Computed values

Formula  Space group  Theory  Volume per atom [Å3/atom]
TaW3S3Se5  #156  r2SCAN+D3(BJ)  19.9